{"formula": "AsP3Si2Zn2", "sg": "C2", "xc": "DFT (r2SCAN)", "formation energy [eV/atom]": -0.37}
{"formula": "YAgO2", "sg": "P63/mmc", "xc": "DFT (r2SCAN)", "formation energy [eV/atom]": -2.48}
{"formula": "GaMnY", "sg": "Imma", "xc": "DFT (r2SCAN)", "formation energy [eV/atom]": -0.45}
{"formula": "Be6Co", "sg": "R-3", "xc": "DFT (r2SCAN)", "formation energy [eV/atom]": -0.04}
{"formula": "Al2SeS2", "sg": "R3m", "xc": "HSE06+D3", "formation energy [eV/atom]": -1.13}
{"formula": "Al2Be13Co3", "sg": "I-4m2", "xc": "DFT (r2SCAN)", "formation energy [eV/atom]": -0.26}
{"formula": "C2Mg3N10Zr9", "sg": "P-3m1", "xc": "DFT (PBEsol)", "formation energy [eV/atom]": -1.59}
{"formula": "LiAlH4 (lithium aluminum hydride)", "sg": "Cmmm", "xc": "DFT (r2SCAN)", "formation energy [eV/atom]": -0.22, "experiment": "LiAlH4 (P21/c): formation enthalpy = -116.3 kJ/mol (298.15 K)"}
{"formula": "CaH4Hf", "sg": "I4_1/amd", "xc": "DFT (r2SCAN)", "formation energy [eV/atom]": -0.57}
{"formula": "O3Sr2Ti", "sg": "Immm", "xc": "DFT (r2SCAN)", "formation energy [eV/atom]": -2.93}
{"formula": "AlN8Si2Ti4", "sg": "R3m", "xc": "DFT (PBEsol)", "formation energy [eV/atom]": -1.53}
{"formula": "Hg4MgS5", "sg": "I-4m2", "xc": "r²SCAN+rVV10", "formation energy [eV/atom]": -0.48}
{"formula": "Be2CGa", "sg": "R-3m", "xc": "DFT (r2SCAN)", "formation energy [eV/atom]": 0.03}
{"formula": "Ca6O12Pd3Rh", "sg": "P-1", "xc": "DFT (r2SCAN)", "formation energy [eV/atom]": -2.08}
{"formula": "cubic indium germanate", "xc": "DFT (r2SCAN)", "formation energy [eV/atom]": -1.84}
{"formula": "TeSe", "sg": "P3121", "xc": "r²SCANh", "formation energy [eV/atom]": -0.01}